Computed values

formula, space group, system, functional, result
orthorhombic Nb2Bi4PbO11Te, "Pmc2_1, #26", -, "Meep, on r2SCAN with the gap of HSE06", polarization extinction ratio (PER) of the wire grid at 248 nm 46.9 dB; optical transmission through the wire-grid polarizer (WGP) at 248 nm 39 %
monoclinic Nb5Ta2Zr5O5N15, "Cm, #8", -, "Meep, on r2SCAN with the gap of HSE06", polarization extinction ratio (PER) of the wire grid at 248 nm 61.6 dB; optical transmission through the wire-grid polarizer (WGP) at 248 nm 41 %
tetragonal SnBeLi2Te4, "I-4, #82", "gap: own, wavelength: 248, period: 100, width: 30, height: 150", "Meep, on r2SCAN+rVV10", polarization extinction ratio (PER) of the wire grid at 248 nm 43.7 dB; optical transmission through the wire-grid polarizer (WGP) at 248 nm 42 %
monoclinic Mg4CuAg2Li5Ge4Te16, "P2, #3", -, "Meep, on r2SCAN with the gap of HSE06", polarization extinction ratio (PER) of the wire grid at 248 nm 54.7 dB; optical transmission through the wire-grid polarizer (WGP) at 248 nm 41 %
tetragonal SnCo8, "I4/mmm, #139", -, "Meep, on r2SCAN", polarization extinction ratio (PER) of the wire grid at 248 nm 18.1 dB; optical transmission through the wire-grid polarizer (WGP) at 248 nm 42 %
rhombohedral AlCo3Cu4O8, "R-3m, #166", -, "Meep, on r2SCAN+U with the gap of HSE06", polarization extinction ratio (PER) of the wire grid at 248 nm 64.7 dB
monoclinic Ir2Bi2O7, "P2_1, #4", -, "Meep, on r2SCAN", polarization extinction ratio (PER) of the wire grid at 248 nm 29.1 dB; optical transmission through the wire-grid polarizer (WGP) at 248 nm 47 %
rhombohedral GaInO2, "R-3m, #166", -, "Meep, on r2SCAN", polarization extinction ratio (PER) of the wire grid at 248 nm 11.6 dB; optical transmission through the wire-grid polarizer (WGP) at 248 nm 43 %